First-principles data

According to r2SCAN meta-GGA, AgIn [C2/m] (-1.5% biaxial strain in the (001) plane) has a lattice parameter a of 4.913 Å, a b-axis lattice constant of 3.632 Å, a cell parameter along the c axis of 4.902 Å, a density of 8.925 g/cm^3, an average nearest-neighbor distance of 2.861 Å and a minimum distance from In to its nearest neighbors of 2.861 Å.

According to PET-OMat-S (machine-learned potential), IrCoSi2 [P4/mmm] (remark: doubtful: it relaxed to a cell whose proportions differ from the given one's by over 8%) has a ΔHf of -0.36 eV atom⁻¹.

At the DFT-LDA level, ordered MoS0.5SeTe0.5 [P3m1] shows an atomic volume of 19.8 Å3/atom.

According to GGA-PBE, RuCoPtSi6 [Imm2] (+1% (100) biaxial strain) has a lattice parameter a of 3.824 Å, a b-axis lattice constant of 5.985 Å, a cell parameter along the c axis of 11.63 Å, a density of 6.530 g/cm^3, an average nearest-neighbor distance of 2.366 Å and a minimum distance from Ru to its nearest neighbors of 2.449 Å.

According to GGA-PBE, ordered W0.5Mo0.5N [Pmm2] (+3% (001) biaxial strain) has a maximum first-shell bond length around nitrogen of 2.250 Å and a (001) out-of-plane strain of -1.828 %.

At the RPBE level, an ultrathin sheet of HfSe2 shows a hole eff. mass (directional harmonic avg.) of 0.191 mₑ.

According to GGA-PBE, Ge3N4 [I-43d] has a theoretical lowest direct band-gap energy E_dir of 1.946 eV.

According to WC, an ultrathin sheet of Sn2CO2 (+3% in-plane biaxial strain) has an EA of 6.24 eV.

At the PBE+D3(BJ) level, InB5N4P2 [P3m1] (on the lattice of GaB5N4P2) shows an electronic density of states near the Fermi level (within about 0.4 eV) of 0.298 states/eV per atom.

At the r2SCAN meta-GGA level, ZnAl2 [P-3m1] shows an atomic volume of 15.5 Å3/atom.

According to GGA-PBE, SnGe [P63mc] has an atomic volume of 29.8 Å3/atom.

According to GGA-PBE, TaNbN2 [P-6m2] (+1% biaxial strain in the (11-20) plane) has a lattice parameter a of 2.994 Å, a cell parameter along the c axis of 5.654 Å, a density of 11.52 g/cm^3, an average nearest-neighbor distance of 2.221 Å, a minimum distance from N to its nearest neighbors of 2.218 Å and a maximum first-shell bond length around nitrogen of 2.242 Å.